Q: What does r2SCAN+rVV10 give for tetragonal (P4mm) BaTiO3(001) sandwiched between RuO2-terminated SrRuO3(001) electrodes under short-circuit conditions (25 cation planes thick, ending in BaO, cubic perovskite SrRuO3 strained to fit the film, abrupt single-domain model, at the interface that the polarization points toward) (remark: not checked against measurements)?
A: The areal density of contacts from the film's Ba to the electrode's Ru is 25.4 per nm², the shortest length of contacts from the film's Ba to the electrode's Ru is 3.41 Å, the mean length of contacts from the film's Ba to the electrode's Ru is 3.41 Å, the areal density of contacts from the film's Ba to the electrode's Sr is 6.4 per nm², the shortest length of contacts from the film's Ba to the electrode's Sr is 3.92 Å and the mean length of contacts from the film's Ba to the electrode's Sr is 3.92 Å.